Computed values

hafnium gallium antimonide Hf5Ga2Sb (Fmmm), Sn-for-Sb substitution, 1 out of 4
functional: HSE06
density of states within about 0.4 eV of the Fermi level: 0.759 states/eV per atom

HfCoAl2 (P4/mmm), neutral Co vacancy, 32-atom cell
functional: HSE06
density of states within about 0.4 eV of the Fermi level: 0.364 states/eV per atom
spin polarisation near the Fermi level: -15.38 %
largest spin moment on one atom: 1.415 μB

intermetallic UGa3 (Pm-3m), Cd-for-Ga substitution, 1 out of 24
functional: r2SCAN
density of states within about 0.4 eV of the Fermi level: 0.464 states/eV per atom
net spin moment of the cell: 0.000 μB
largest spin moment on one atom: 2.379 μB

β-W-type Nb3In
functional: vdW-DF3-opt2
density of states within about 0.4 eV of the Fermi level: 1.338 states/eV per atom